{"compound": "RhN₃O₆", "space_group": "R3", "method": "r2SCAN", "magnetization M [μ_B/atom]": 0.00}
{"compound": "PdGeSb₂S₆", "space_group": "C2/m", "method": "r2SCAN+rVV10", "magnetization M [μ_B/atom]": 0.00}
{"compound": "VSbF8", "space_group": "P-1", "method": "r2SCAN+rVV10", "remark": "the magnetic order is undecided", "magnetization M [μ_B/atom]": 0.20}
{"compound": "RuNiW", "space_group": "Amm2", "method": "r2SCAN", "magnetization M [μ_B/atom]": 0.00}
{"compound": "GaInMn₃As₄", "space_group": "R3m", "method": "r2SCAN+rVV10", "magnetization M [μ_B/atom]": 0.00}
{"compound": "rock-salt strontium oxide", "method": "r2SCAN", "magnetization M [μ_B/atom]": 0.00}
{"compound": "Cd₃Tl₂Te₄", "space_group": "Ibam", "method": "r2SCAN+rVV10", "magnetization M [μ_B/atom]": 0.00}
{"compound": "BNO₄", "space_group": "P2₁2₁2₁", "method": "r2SCAN+rVV10", "magnetization M [μ_B/atom]": 0.00}
{"compound": "BeO", "space_group": "I41md", "method": "r2SCAN", "magnetization M [μ_B/atom]": 0.00}
{"compound": "CoRuWTe6", "space_group": "P63mc", "method": "r2SCAN+rVV10", "remark": "the magnetic order is undecided", "magnetization M [μ_B/atom]": 0.07}
{"compound": "SrZnNiO3", "space_group": "Pmmn", "method": "r2SCAN+U", "magnetization M [μ_B/atom]": 0.00}
{"compound": "Co₂Fe₆VO₂₀P₃", "space_group": "C2", "method": "r2SCAN+U", "magnetization M [μ_B/atom]": 0.00}
{"compound": "VRhOF₄", "space_group": "P1̄", "method": "r2SCAN+U", "remark": "the magnetic order is undecided", "magnetization M [μ_B/atom]": 0.29}
{"compound": "Co2Be2H", "space_group": "P4/mmm", "method": "r2SCAN", "magnetization M [μ_B/atom]": 0.00}
{"compound": "Cu₃SiTe", "space_group": "P2/c", "method": "r2SCAN", "magnetization M [μ_B/atom]": 0.00}
{"compound": "LiCd2InTe4", "space_group": "Pmn21", "method": "HSE06", "magnetization M [μ_B/atom]": 0.00}